interface-adjacent As vacancy in the Al2O3/In0.5Ga0.5As(001) heterostructure with a cation-terminated In0.5Ga0.5As surface, 4.9 Å into the In0.5Ga0.5As from interface 1, the upper cation-terminated (001) face of In0.5Ga0.5As against Al2O3 by HISS (remark: one site in one model; shallow levels aren't counted; includes a wider rearrangement of the stack) => stable charge state q for E_F anywhere in the In0.5Ga0.5As band gap 1 e
alpha-quartz silica, complex formed by interstitial O and Zr incorporated on the Si sublattice, charge -1, spin 1/2, about C1 symmetry, nucleus: O with 2 Si at 1.59 to 1.62 Å, 2.57 Å from the atom with the most spin by DD-PBE0 on HSE06 geometries => Fermi contact hyperfine coupling a_iso of ¹⁷O -13.9 MHz, electron–nuclear dipolar coupling constant T for ¹⁷O (A∥ = A_iso + 2T) -2.79 MHz, ¹⁷O quadrupolar coupling constant C_Q -5.69 MHz, Voronoi atomic spin population ρ 0.015 electrons